DFT results

Within r2SCAN+rVV10, HfZrCrN3 [P3m1] is found to have a density of states within about 0.4 eV of the Fermi level of 0.264 states/eV per atom and a largest spin moment on one atom of 2.122 μB.
A neutral Ni vacancy in Ir2NiSi6 [C2/m] (36-atom cell) was studied in DFT-PBEsol, where its density of states within about 0.4 eV of the Fermi level equals 0.289 states/eV per atom.
A N dopant on an O site (N_O) (1-fold site) in VMoO5 [P4/n] (10% N) was studied in DFT-PBEsol, where its density of states within about 0.4 eV of the Fermi level equals 0.130 states/eV per atom, its spin polarisation near the Fermi level equals 20.15 %, its net spin moment of the cell equals 0.586 μB and its largest spin moment on one atom equals 0.467 μB.
ordered Hf0.5TiZr1.5N2 [Cm] was studied in DFT-PBEsol, where its density of states within about 0.4 eV of the Fermi level equals 0.564 states/eV per atom and its energy of mixing from Hf3Zr3N4 and Ti3Zr3N4 in the Cm structure equals 14.08 meV/atom.